Simulation summary

At the r2SCAN level, AlCu₃ (Pmmn, orthorhombic) shows a lightness L* of 86.8, a least plasma energy over polarisations of 7.53 eV, a ratio of the second-greatest to the greatest of the three principal plasma energies of 0.86, a share of sunlight that a flat surface absorbs of 23 %, a transmittance of daylight through a film 200 nm thick of 0.00 % and a plasmonic quality −ε1/ε2 at 555 nm of 1.61.